Mg3SnS4 (magnesium tin sulfide) (P4/mmm), +5.4% [100]/[001] shear strain by CHGNet 0.3.0 (machine-learned potential) → energy relative to the unstrained cell 1.361 meV/atom, shear stress 0.557 GPa
RuWO4 (ruthenium tungsten oxide) (I4_1md) by AM05 (remark: doubtful: it includes the strain energy of another functional's geometry) → energy of mixing from RuO2 and WO2 in the P42/mnm structure -114.0 meV/atom
Lu-Al compound LuAl (Pm-3m), [001] axis strained uniaxially by -1.6% by HSE → lowest optical phonon at the zone centre (negative if imaginary) 234.2 cm⁻¹
Co4Pt2Ni2AlSi3 (Fmm2) by GGA-PBEsol → density of states within about 0.4 eV of the Fermi level 0.813 states/eV per atom, shear modulus (Hill average) 59.74 GPa, Young's modulus (Hill average) 162.5 GPa, highest zone-centre vibration of the computed cell 441.4 cm⁻¹, energy of mixing from Co2PtNiSi2 and Co2PtNiAl2 in the P-4m2 structure -6.857 meV/atom, Poisson's ratio (Hill average) 0.360
MgCdV2O7 (magnesium cadmium vanadium oxide) (C2) by r²SCAN → transverse speed of sound in a polycrystal 2.761 km/s, elastic Debye temperature 393.0 K
K4HCl2Br (P2/m) by vdW-DF-cx (remark: doubtful) → hole mass (harmonic mean over directions) 4.667 m_e
V2AgGa (P4/mmm) by GGA-PBEsol → density of states within about 0.2 eV of the Fermi level 0.951 states/eV per atom, mean Fermi velocity 3.079 10⁵ m/s, shear modulus (Hill average) 49.52 GPa, Young's modulus (Hill average) 135.3 GPa, elastic constant C11 194.3 GPa, elastic constant C12 181.4 GPa
Tl2PdHgF6 (thallium palladium mercury fluoride) (C2/m) by GGA-PBEsol (remark: doubtful: two programs disagree under PBEsol) → calculated band gap 1.31 eV